Simulation summary

We ran ωB97M-V/SMD//B3LYP-D4 with no outer waters on the aqueous [Ce(C5H7O2)(H2O)6]³⁺ ion (square antiprismatic, singlet, ligand bound by 2 carbonyl O; ligand, in any protonation state: acetylacetonate) and found that its Ce charge in Knizia's intrinsic atomic orbital scheme is 1.54 e, its intrinsic atomic orbital charge on the acetylacetonate ligand is 0.04 e, its IAO charge per coordinated H2O (avg.) is 0.24 e and its partial charge on the most positive H atom from intrinsic atomic orbital analysis is 0.442 e.